First-principles data

Task: estimate the HSE06 ΔSCF result for a Zr atom (bonded to 6 O at 1.94 to 2.37 Å; 2.1 Å from the defect's centre; 0.4 Å into the amorphous ZrO2 from the interface) at an O vacancy (charge +2; 0.5 Å into the amorphous Al2O3 from the interface) in a stack of bilayer of a-ZrO2 on top of a-Al2O3 (remark: atoms' shifts narrowly missed their lab check; one small model of the interface; includes a wider rearrangement of the stack; not converged with the cell's size).
Answer: Zr 3d BE shift vs. the same atom without the defect 0.41 eV